Simulation summary

crystal, symmetry, system, functional, surface energy per unit area [J/m²]
BeSiAsP, "Cc, No. 9", (22-3) slab, r²SCAN+rVV10, 1.3
Tm₅Sb₂, "Cmcm, No. 63", (151) slab, r²SCAN+rVV10, 1.1